LDA gives a (0 0 1)-oriented BiYBa surface (I4/mmm) (film 9.1 angstroms in thickness) (remark: doubtful: it includes the strain energy of another functional's geometry) a surface energy of 0.34 J/m².
MACE-MPA-0 (machine-learned potential) predicts that HfPt2Au (P4/mmm) has a lowest optical phonon at the zone centre (negative if imaginary) of 85.74 cm⁻¹.
PBEsol gives In2Ba2O5 (P4/mmm) a bulk modulus of 105 GPa.
MACE-MPA-0 (machine-learned potential) predicts that Ge substituting for Sb (site 2 of 4) in In3Al2PSb4 (R3m) (1 in 16) has a substitution energy of 0.38 eV.
GFN1-xTB (tight binding) gives a neutral Ge-on-Sn antisite in ordered Si0.5Ge0.375Sn0.125 (Pmm2) (32-site supercell) a calculated gap between filled and empty levels of 0.109 eV.
r2SCAN gives the (10-10) surface of AuCrTe2 (R-3m) (5.7 Å film) a net moment of 0.86 μB per atom.
PBEsol gives PdCaTeO6 (P312) a volume of 12.9 Å³ per atom.
HSE06 gives a (0001)-oriented GaAg3Au3 surface (P63/m) (film 11.8 angstroms in thickness) a work function of 4.79 eV.